Formula  Case  Functional  Remark  min. W-W bond distance [Å]  d_max(W–W) [Å]  d(W–Cl_ads) [Å]
bare W(110)  surface W atom (bonded to 10 W, and to Cl of the adsorbate; level with the adsorbate-free surface's top heavy atom; one of 6 alike) beside reacted SOCl2 (split into S (on W), O (on W) and 2 × Cl (on W)), coverage 0.88 per nm²  r²SCAN+rVV10  other products may be lower  2.66  3.19  2.58